Simulation summary

TiSb2 (Pnma) was studied in r²SCAN, where its permittivity at 633 nm (ε1) equals 15 and its permittivity at 633 nm (ε2) equals 31. Within r²SCAN, Hf3Ru5B2 (P4/mbm) is found to have a mean Bader basin volume (Hf) of 12.5 Å³, a mean Bader basin volume (Ru) of 17.2 Å³ and a mean Bader basin volume (B) of 7.8 Å³. monoclinic CaMg₃Sn₂ (C2/m) was studied in r²SCAN, where its mean Bader basin volume (Ca) equals 16.9 Å³, its mean Bader basin volume (Mg) equals 9.9 Å³ and its mean Bader basin volume (Sn) equals 55.3 Å³. Within r2SCAN+rVV10, monoclinic (H₃O)Al(H₅O₂)F₅·2H₂O (Pc) is found to have an elastic constant (C44) of 13.5 GPa, an elastic constant (C55) of 10.7 GPa, an elastic constant (C66) of 16.7 GPa, an elastic constant (C15) of 9.9 GPa, an elastic constant (C25) of -3.1 GPa and an elastic constant (C35) of -13.2 GPa.